| Formula | Symmetry | Case | Functional | Remark | Result |
|---|---|---|---|---|---|
| Mg$_{2}$Se$_{3}$Ta | P-3m1 | - | rSCAN | - | density of states within about 0.2 eV of the Fermi level 0.330 states/eV per atom |
| AgAl$_{4}$NiRh$_{2}$ | Amm2 | at 10 GPa | r²SCAN | - | density of states within about 0.2 eV of the Fermi level 0.380 states/eV per atom |
| PtAgCuAl | Pmmm | +0.75% shear strain between [010] and [100] | LDA | - | density of states within about 0.2 eV of the Fermi level 0.367 states/eV per atom; mean Fermi velocity 7.082 10⁵ m/s; energy relative to the unstrained cell 0.277 meV/atom; shear stress 0.838 GPa |
| Ag$_{5}$Sn$_{2}$ | P-1 | +0.8% biaxial strain in the (010) plane | r²SCAN | - | density of states within about 0.2 eV of the Fermi level 0.305 states/eV per atom; energy relative to the unstrained cell 0.612 meV/atom; mean in-plane stress, positive in tension 0.677 GPa |
| CdMnPdTi | Pmmm | +0.75% biaxial strain in the (010) plane | r²SCAN | doubtful | density of states within about 0.2 eV of the Fermi level 0.686 states/eV per atom; mean Fermi velocity 3.639 10⁵ m/s; spin polarisation near the Fermi level -22.87 %; largest spin moment on one atom 3.250 μB |
| MoPt | Pmma | - | PBEsol | - | density of states within about 0.2 eV of the Fermi level 0.718 states/eV per atom; mean Fermi velocity 3.728 10⁵ m/s; shear modulus (Hill average) 157.3 GPa; Young's modulus (Hill average) 402.9 GPa; Poisson's ratio (Hill average) 0.281; longitudinal speed of sound in a polycrystal 5.639 km/s |
| FeMoV$_{6}$ | P4/mmm | - | SCAN+rVV10 | - | density of states within about 0.2 eV of the Fermi level 0.938 states/eV per atom |
| AuIn$_{4}$Ni | P4/mmm | - | PBEsol | - | density of states within about 0.2 eV of the Fermi level 0.359 states/eV per atom |
| AuCuPd$_{4}$Sn$_{2}$ | Pmmm | -1.5% biaxial strain in the (001) plane | r²SCAN | - | density of states within about 0.2 eV of the Fermi level 0.525 states/eV per atom; energy relative to the unstrained cell 3.677 meV/atom; mean in-plane stress, positive in tension -2.615 GPa |
| Ag2NiAu | P4/mmm | at 1.5 GPa | TPSS | doubtful: the average over energy may be far from the value at the Fermi level itself, and can even change the other way | density of states within about 0.2 eV of the Fermi level 0.632 states/eV per atom |
| BiO$_{2}$Y$_{2}$ | I4/mmm | +3.6% uniaxial strain along [100] | SCAN | - | density of states within about 0.2 eV of the Fermi level 0.119 states/eV per atom |
| CuGa$_{2}$Hf$_{6}$ | P-62m | - | AM05 | - | density of states within about 0.2 eV of the Fermi level 0.939 states/eV per atom |
| CoNi$_{2}$Pt$_{2}$Rh | P1 | on the lattice of RhCoNi2Ag2 | HSE06 | - | density of states within about 0.2 eV of the Fermi level 0.408 states/eV per atom; spin polarisation near the Fermi level -38.35 %; largest spin moment on one atom 2.340 μB |
| AuV | Pm-3m | - | PBEsol+SOC | doubtful | density of states within about 0.2 eV of the Fermi level 0.981 states/eV per atom |
| Co4Hf2Si3Ge | Amm2 | - | HSE06 | - | density of states within about 0.2 eV of the Fermi level 0.298 states/eV per atom |
| N$_{5}$Ti$_{2}$V$_{3}$ | P-6m2 | - | PBEsol | - | density of states within about 0.2 eV of the Fermi level 0.545 states/eV per atom; spin polarisation near the Fermi level -2.39 %; largest spin moment on one atom 0.061 μB |
| MnP-type WP | Pnma | +0.75% uniaxial strain along [010] | PBEsol | - | density of states within about 0.2 eV of the Fermi level 0.397 states/eV per atom; energy relative to the unstrained cell 0.624 meV/atom; uniaxial stress, positive in tension 1.961 GPa |
| BiHfN$_{4}$Zr$_{2}$ | P2/m | - | HSE06 | - | density of states within about 0.2 eV of the Fermi level 0.291 states/eV per atom |
| Ag$_{5}$Sr | F-43m | - | MS-PBEl | - | density of states within about 0.2 eV of the Fermi level 0.465 states/eV per atom |
| tin selenide | P-6m2 | - | HSE12s | - | density of states within about 0.2 eV of the Fermi level 0.239 states/eV per atom; mean Fermi velocity 7.769 10⁵ m/s |
| AgF$_{4}$Ni | C2/m | on the lattice of PdAgF4 | SCAN+rVV10 | doubtful: the cells may be in different spin or electronic states, so their differences needn't come from the stated change | density of states within about 0.2 eV of the Fermi level 0.315 states/eV per atom |
| GeLa$_{4}$Si$_{3}$ | Pmm2 | +1.5% biaxial strain in the (001) plane | HISS | - | density of states within about 0.2 eV of the Fermi level 0.644 states/eV per atom; energy relative to the unstrained cell 6.228 meV/atom; mean in-plane stress, positive in tension 2.523 GPa |
| AgSc$_{2}$ | I4/mmm | - | r²SCAN+rVV10 | - | density of states within about 0.2 eV of the Fermi level 1.716 states/eV per atom; mean Fermi velocity 2.249 10⁵ m/s |
| ClK$_{2}$N$_{2}$ | C2/m | - | v2-sregTM | - | density of states within about 0.2 eV of the Fermi level 0.526 states/eV per atom |